Calculated properties

formula, symmetry, case, functional, remark, result
Nb2C, P-3m1, "N substituting for C, under -1% of biaxial strain in the (0001) plane, 25% N", AM05, -, density of states N(E) averaged over approximately EF ± 0.4 eV 0.442 states/eV per atom
(10-10)-oriented wurtzite AlN surface, -, 10.8 Å thick film, DFT (PBEsol), -, specific surface energy 2.3 J m⁻²
elpasolite K2NaAlF6, -, -, HSE06@PBE, -, calculated band gap Eg 9.5 eV
(110)-oriented CoCuAl surface, "F-43m, #216", 3.9 Å thick film, DFT (PBEsol), -, specific surface energy 1.4 J m⁻²
In2SSe2, -, sheet, vdW-DF-cx, doubtful, electron affinity (EA) 5.4 eV
ZrTiN2, P4/mmm, "neutral Ti vacancy, 32-atom cell", DFT (PBE), -, average outward breathing displacement of the defect's nearest neighbours 0.125 angstrom; maximum host-atom displacement 0.128 angstrom
Li2TaNbO6, R3, "neutral F interstitial, 40-atom cell", mBJ, -, total spin magnetic moment of the cell 1 μ_B; largest on-site spin moment 0.181 μ_B
GeSi9, "Cm, #8", "B incorporated on the Si sublattice (site 3 of 9), 1-in-27 replacement", TPSS, doubtful: it includes the strain energy of another functional's geometry, ΔE_sub 0.7 eV